CdGa2Se3 (C2/m) / DFT-r2SCAN / ΔHf -0.65 eV per atom
Sr2Pd4Sn3 (P-62m) / DFT-r2SCAN / ΔHf -0.69 eV per atom
CuHgSeI (Pbam) / r2SCAN+rVV10 / ΔHf -0.23 eV per atom
Cs2P2S6 (Immm) / rev-vdW-DF2 / ΔHf -0.74 eV per atom
V3CrC (C2/m) / DFT-r2SCAN / ΔHf -0.26 eV per atom
Tb2CI2 (P-3m1) / optB86b-vdW / ΔHf -1.04 eV per atom
Fe10GaAl5 (I422) / DFT-r2SCAN / ΔHf -0.09 eV per atom
NaBa3RuO6 (R-3c) / DFT-r2SCAN / ΔHf -2.36 eV per atom
Mg2ZnTe3 (Imm2) / r2SCAN+rVV10 / ΔHf -0.85 eV per atom
NiBSe3 (C2/m) / r2SCAN+rVV10 / ΔHf -0.28 eV per atom
Ho3N2 (P-3m1) / DFT-r2SCAN / ΔHf -1.61 eV per atom
NaNdO2 (I41/amd) / DFT-r2SCAN / ΔHf -2.89 eV per atom
Ba5Zn6 (Cmmm) / r2SCAN+rVV10 / ΔHf -0.16 eV per atom
EuRuB4 (Pbam) / DFT-r2SCAN / ΔHf -0.48 eV per atom
BaIn2P2 (P21/m) / DFT-HSE06 / ΔHf -0.70 eV per atom
Sr2MnTiO5 (Ima2) / r2SCAN+U / ΔHf -3.02 eV per atom